Compound  Case  Functional  Remark  Standard deviation of per-atom O 1s binding-energy shifts in the initial-state approximation [eV]  Minimum initial-state ΔBE(O 1s) referenced to the average BE [eV]  Highest initial-state O 1s binding energy minus the mean for the same atoms [eV]
a-In-Ga-O (cation ratio In:Ga = 1:1)  108 O atoms, pristine structure from quench run 5  DFT (r2SCAN)  not checked against measurements; a learned potential made the glass  0.39  -1.20  0.98
a-In-Zn-O (cation ratio In:Zn = 2:1)  96 O atoms, pristine structure from quench run 6  DFT (r2SCAN)  not checked against measurements; a learned potential made the glass  0.30  -0.61  0.66